First-principles data

crystal; method; smallest bond length between Ta of the adsorbate and Si of the surface [Å]; shortest bond between an Ta atom of the adsorbate and an Ta atom of the surface [Å]; smallest bond length between C of the adsorbate and Si of the surface [Å]; intramolecular Ta–C bond length of the adsorbed species [Å]; intramolecular C–H bond length of the adsorbed species [Å]
Ta(CH2) adsorbed on Si-terminated TaSi2(10-12); rev-vdW-DF2; 2.53; 2.98; 1.91; 2.18; 1.10